copper substituted on an Si site at the coincidence interface of tetragonal MoSi2(110) with Si-terminated 3C-polytype SiC(111), one solute atom per 0.71 nm², matched at 4:9 surface cells, rotated by 0.1°, SiC strained by -2% and -2.3% / r²SCAN (remark: this method missed its lab check; an idealized interface, with no sites tried inside the SiC) / Rice-Wang change in the work of separation per solute atom (negative if embrittling) (solute on the MoSi2 fracture surface): -0.61 eV / change in the work of separation per area (solute on the MoSi2 fracture surface): -0.14 J/m²
Ru at the Σ3 (112)[1-10] symmetric tilt grain boundary in fcc Ir, one solute atom per 0.72 nm² / GGA-PBEsol (remark: only its sign in r2SCAN was checked against measurements) / Rice-Wang change in the work of separation per solute atom (negative if embrittling) (solute at its most stable site on either fracture surface): -0.05 eV
Y at the Σ11 (113)[1-10] symmetric tilt grain boundary in fcc Cu, one solute atom per 0.85 nm² / RPBE (remark: only its sign in r2SCAN was checked against measurements) / Rice-Wang change in the work of separation per solute atom (negative if embrittling) (solute at its most stable site on either fracture surface): -0.75 eV
Mg at the coincidence interface of Mo(110) with N-terminated WC-type TaN(0001), one solute atom per 1.05 nm², matched at 15:14 surface cells, rotated by 0.4°, TaN strained by 1.4% and -0.7% / r²SCAN (remark: this method missed its lab check; an idealized interface, with no sites tried inside the TaN; the fracture surfaces are metastable) / Rice-Wang change in the work of separation per solute atom (negative if embrittling) (solute on the TaN fracture surface): -2.08 eV / change in the work of separation per area (solute on the TaN fracture surface): -0.32 J/m²